Simulation summary

| compound | space group | case | functional | result |
|---|---|---|---|---|
| CeBaNCl₃ | Ima2 | +1.2% equibiaxial strain in (001) | PET-OMat-S (machine-learned potential) | strain energy per atom 1.421 meV per atom; average in-plane stress (tensile positive) 0.709 GPa |
| PbLi₂GeS₄ | I4̄ | -2% equibiaxial strain in (001) | SevenNet-0 (machine-learned potential) | strain energy per atom 1.768 meV per atom; average in-plane stress (tensile positive) -0.547 GPa |
| Si2GeSn | P-4m2 | +1% biaxial strain in the (001) plane | GGA-PBEsol | strain energy per atom 1.679 meV per atom; average in-plane stress (tensile positive) 1.163 GPa |
| PbGe₉ | Imm2 | uniaxially strained by -4.5% along [100] | PET-OMAD-S (machine-learned potential) | strain energy per atom 13.32 meV per atom; uniaxial stress σ (positive in tension) -3.882 GPa |
| B20 RuGe | P213 | +1.5% biaxial strain in the (001) plane, other dimensions held | MACE-MPA-0+D3(BJ) (machine-learned potential) | strain energy per atom 8.181 meV per atom; average in-plane stress (tensile positive) 5.878 GPa |
| GaS | - | sheet, +1.6% uniaxial strain along a shortest lattice vector | SevenNet-l3i5+D3(BJ) (machine-learned potential) | strain energy per atom 1.253 meV per atom; uniaxial stress as force per unit width (positive for tension) 0.892 N/m |
| SnCdAg₂ | P3m1 | (101̄0) biaxial strain, ε∥ = +3%, ε⊥ = 0 | MACE-MPA-0 (machine-learned potential) | strain energy per atom 10.73 meV per atom; average in-plane stress (tensile positive) 2.434 GPa |
| GaAl₂In₃Se₆ | - | atomically thin sheet, uniaxial Δa/a0 = +2.25%, with a the shortest lattice vector | GGA-PBE | strain energy per atom 2.707 meV per atom; uniaxial stress as force per unit width (positive for tension) 1.170 N/m |
| lead(II) iodide | - | atomically thin sheet, -1% in-plane biaxial strain | PBE+D3(BJ) | strain energy per atom 0.800 meV per atom; average in-plane stress σ2D (+ tensile, − compressive) -0.220 N/m |
| SnCuO₂ | - | atomically thin sheet, uniaxial Δa/a0 = -1%, with a the shortest lattice vector | PET-MAD-S 1.6 (machine-learned potential) | strain energy per atom 0.661 meV per atom; uniaxial stress as force per unit width (positive for tension) -0.610 N/m |
| trigonal Te | P3121 | -2% biaxial strain in the (0001) plane | r²SCAN+D4 | strain energy per atom 2.395 meV per atom; average in-plane stress (tensile positive) -0.534 GPa |
| Al₂Cu₃Ag₃ | R3̄m | -2.4% equibiaxial strain in (0001) | GGA-PBEsol | strain energy per atom 13.51 meV per atom; average in-plane stress (tensile positive) -6.572 GPa |